monoclinic LaYNb2O8 in P2 by r2SCAN -> average bond length from Y to its 8 closest atoms 2.398 Å, average bond length from La to its 8 closest atoms 2.474 Å